Simulation summary

compound  case  theory  remark  lattice thermal conductivity at 300 K (with only the defect's force-constant change) [W/(m K)]
GaN  substitutional Hg impurity at the Ga site, charge -1, no free-carrier scattering, 1e20 defects/cm³, averaged over directions  HSE06 (partly with r2SCAN force constants) + T-matrix and Boltzmann transport  the same calculation in r2SCAN missed its lab check on dopants that give free carriers; the defect's scattering is probably a little low; from a small supercell, whose images affect the defect strongly  140